Computed values

SnGe5 (P63mc, No. 186), As at the Ge position (AsGe) (site 4 of 5), 1/40 substitution
functional: LDA
remark: doubtful: it includes the strain energy of another functional's geometry
substitution energy: 0.36 eV

Hf4Co7Ge6 (Im-3m), Ti substituting for Hf, 1 in 8
functional: HSE06
substitution energy: 0.43 eV

CaGe2O5 (Pbam), Sn substituting for Ca, 1 in 4
functional: HSE06
substitution energy: 5.89 eV

Ga6Al2N5P3 (Pm), Ge substituting for P (site 1 of 3), 1 in 6
functional: PET-OMat-S (machine-learned potential)
substitution energy: 1.59 eV

BeZn4Te5 (R3m, No. 160), Li at the Zn position (LiZn) (site 3 of 4), 1/16 substitution
functional: r²SCAN
substitution energy: 0.03 eV

Sc3NiAu2 (P4/mmm), Pt substituting for Ni, 1 in 4
functional: PBEsol
substitution energy: -1.52 eV

SrRuIrSi2 (I-4m2, No. 119), Ag at the Ru position (AgRu), 1/5 substitution
functional: HSE06
substitution energy: 2.13 eV

Ba3MoO6 (R-3), S substituting for O (site 1 of 2), 1 in 24
functional: r²SCAN
substitution energy: 2.36 eV